First-principles data

We ran r2SCAN+rVV10//rev-vdW-DF2 on decomposition of adsorbed CCHCO to adsorbed CHC and adsorbed CO on the Ru(0001) surface (remark: the same calculation in rev-vdW-DF2 missed its lab check) and found that its energy barrier for the surface reaction from the adsorbed initial state is 0.91 eV.